Task: estimate the DFT-LDA result for Al$_{2}$InN$_{3}$ in No. 156.
Answer: ΔH$_{f}$ -1.1 eV atom⁻¹

Q: What does WC give for wurtzite BeO in No. 186 (external pressure of 12 GPa)?
A: The directional harmonic mean hole mass ⟨1/m$_{h}$*⟩⁻¹ is 0.896 m0.